Computed values

Ni6Sc2B [Fm-3m, No. 225] was studied in GGA-PBEsol, where its energy of formation equals -0.5 eV per atom.
Fe at the vanadium position in MAX-phase GaV2C (doped with 25% iron) was studied in PBEsol+DMFT, where its largest lasting moment of a d shell in the paramagnet equals 0.989 μB and its largest instantaneous moment of a d shell equals 1.943 μB.
Within MS1, Pt7V [I4/mmm, No. 139] (remark: doubtful: it includes the strain energy of another functional's geometry) is found to have an energy of formation of -0.3 eV per atom.
The (001) surface of Sc3Rh [Pnma] (9.0 Å film) was studied in GGA-PBEsol, where its surface energy equals 1.5 J/m².
Within PBEsol+SOC, the (10-10) surface of Hg2U [P6/mmm, No. 191] (film 13.2 angstroms in thickness) (remark: doubtful: the reference from which the result counts may be unsound) is found to have a surface energy of 1.1 J/m².
Within r²SCAN, Ga2Rh2Ge [P-3m1, No. 164] is found to have a calculated band gap of 0.0 eV.
Within GGA-PBEsol, Y3ScGa2Se6 [Cm] is found to have a volume of 23 Å³ per atom.
Within HSE, the (110) surface of CuLa3O6 [P2/m, No. 10] (film 12.6 angstroms in thickness) is found to have a calculated band gap of 2.2 eV.
Al at the Sn position (site 2 of 3) in Sn3Cu2Au [P-3m1, No. 164] (1 of 18 replaced) was studied in GGA-PBEsol, where its density of states within about 0.4 eV of the Fermi level equals 0.329 states/eV per atom.
Within r²SCAN, Mo at the Nb position in NbZr3N4 [R-3m, No. 166] (1 of 4 replaced) is found to have a lattice constant a of 3.217 Å, a lattice constant c of 31.23 Å, a mean distance from the doped site to its 6 nearest neighbours of 2.267 Å and a change in volume per atom of -0.363 %.
Ba at the Sr position in WCa2SrN4 [Pmn21, No. 31] (1 of 4 replaced) was studied in revM06, where its calculated widest gap near the Fermi level equals 5.064 eV and its calculated gap between filled and empty levels equals 5.064 eV.
TlScGeBr6 [P312, No. 149] was studied in r²SCAN (remark: doubtful), where its mean electron mass equals 3.06 electron masses.